Calculations on Fe2IrPd3Ni2 intermetallic (space group #47) with DFT-LDA yield a density of 12.31 g/cm3, an average nearest-neighbor distance of 2.569 Å, a lattice parameter a of 3.568 Å, a lattice constant b of 3.767 Å, a c of 7.435 Å and a mean Ir-site bond distance (CN = 12) of 2.599 Å.
With r²SCAN, we obtain for Ag3Zn3Ge2 (silver zinc germanide) (space group #25) (+0.8% isotropic strain within the (001) plane) a volume of 16.6 Å³/atom.
With r²SCAN, we obtain for Ag3 As1 S3 (space group #15) (uniaxially strained by -3% along [001], zero transverse strain) an electron effective mass m* of 0.89 m_e.
Calculations on Fe4PtNi3 (space group C2/m) (+2% biaxial strain in the (001) plane) with vdW-DF-C09 yield a DOS within ~0.2 eV of E_F of 0.626 states/eV per atom, a degree of spin polarisation around E_F of -45.65 % and a maximum local spin moment of 2.685 μ_B.
With GGA-PBEsol, we obtain for As2 Ga5 P2 Sb1 (space group #119) a volume of 22.7 Å³/atom.
With DFT-LDA, we obtain for RuSi2 (ruthenium silicide) (space group #225) a density of 5.916 g/cm3, an average nearest-neighbor distance of 2.429 Å, a lattice parameter a of 5.610 Å and a mean Ru-site bond distance (CN = 8) of 2.429 Å.
Calculations on Ni3Cu3Sn2 intermetallic (space group #160) (external pressure of 3 GPa) with r²SCAN yield a lattice parameter a of 4.185 Å, a c of 20.60 Å, a density of 9.631 g/cm3, an average nearest-neighbor distance of 2.541 Å, a shortest Cu nearest-neighbour distance of 2.526 Å and a maximum distance from Cu to its first-shell neighbors of 2.989 Å.
Calculations on bcc Li with PBEsol+D3(BJ) yield a DOS within ~0.2 eV of E_F of 0.472 states/eV per atom, a mean Fermi velocity ⟨v_F⟩ of 8.292 10⁵ m/s, a polycrystalline shear modulus in the Voigt-Reuss-Hill approximation of 4.48 GPa, a Hill Young's modulus E_H of 12.26 GPa, an elastic stiffness coefficient c11 of 16.51 GPa and an elastic stiffness coefficient c12 of 15.17 GPa. Experimentally, it has a shear modulus of 4.3 GPa (bcc), a Young's modulus of 11.47 GPa (bcc, 83 K), a C11 of 13.42 GPa (bcc, single crystal, 298 K) and a C12 of 11.4 GPa (bcc, 298 K).